Computed values

At the OFR2 level, MgCa₂Ba (#99) shows an average volume per atom of 40.7 Å³ per atom. According to LDA, CePt4 (I4/mmm) has a DOS within ~0.4 eV of EF of 1.701 states/eV per atom. According to HSEsol, BiHgSrNa (#216) has a calculated E_gap of 0.56 eV. According to LAK, IrNiGe₂ (#26) (1 + 1 superlattice) has a DOS within ~0.4 eV of EF of 0.300 states/eV per atom. At the r2SCAN level, SnCdPb₂Se₂S₂ (#10) (2 + 2 superlattice) shows a formation enthalpy of -0.59 eV atom⁻¹. According to LDA, Cu3Ni3Li2 (R-3m) (1 + 1 superlattice) (remark: doubtful: it includes the strain energy of another functional's geometry) has a formation enthalpy of 0.02 eV atom⁻¹. At the SevenNet-0 (machine-learned potential) level, PtCo₂ (#62) shows a formation enthalpy of -0.06 eV atom⁻¹. According to OFR2, ordered CuSi₀.₅Ge₀.₅AsTe (#160) (1 + 1 superlattice) (remark: doubtful: it includes the strain energy of another functional's geometry) has a formation enthalpy of -0.02 eV atom⁻¹. According to PBEsol+DMFT, ZnNb₃ (#223) has a largest long-lived d-shell local moment in the paramagnetic state of 0.193 Bohr magnetons, a largest equal-time local magnetic moment of any d shell of 1.758 Bohr magnetons and a quasiparticle mass enhancement 1/Z of 1.151. At the PET-MAD-S 1.6 (machine-learned potential) level, HgIn₄SeTe₂ (#10) shows an average volume per atom of 28.2 Å³ per atom. According to HSE06, InAgTe₂ (#31) has a formation enthalpy of -0.36 eV atom⁻¹. In experiments on InAgTe2 (I-42d), the formation enthalpy is -123 kJ/mol. According to RPA@r2SCAN, HfZrCN (P-6m2) (2 + 2 superlattice) has a formation enthalpy of -1.42 eV atom⁻¹.